Simulation summary

Crystal, Symmetry, Case, Method, Result
Pt2Sn5, R-3m, -, OFR2, average DOS within approximately ±0.2 eV of the Fermi level 0.379 states/eV per atom
CoCuPt2(10-10) surface, R-3m, 7.8 Å slab, PBEsol, average DOS within approximately ±0.2 eV of the Fermi level 0.969 states/eV per atom; spin polarisation in the vicinity of the Fermi level -53.45 %; largest atomic spin magnetic moment 2.034 μB